Calculations on the reaction C2H5S* → C2H4 + SH* at a full inhibitor layer of diethyl disulfide (bound by Et2S2 → 2 C2H5S*; 2.7 per nm²) on bare W(110) (1.48 nm² cell) with transition-state theory on rev-vdW-DF2//r2SCAN+rVV10 (remark: r2SCAN+rVV10 missed its lab check on layers' densities and losses; with estimated vibrations) yield a log10 of the rate constant of the forward reaction in s⁻¹ (250 °C) of 0.8.

With transition-state theory on HSE06-D3(BJ)//r2SCAN+rVV10, we obtain for the reaction C3H4F3S* → C3H3F3 + S* + H* at a full inhibitor layer of CF3C2H4SH (bound by CF3C2H4SH + OH* → C3H4SF3* + H2O; 3.3 per nm²) on amorphous HfO₂ surface with an OH density of 6.7 nm⁻² (supercell area of 1.19 nm²) (remark: r2SCAN+rVV10 missed its lab check on layers' densities and losses; one patch of a glass that a learned potential made; with estimated vibrations) a log10 of the rate constant of the forward reaction in s⁻¹ (250 °C) of -6.2.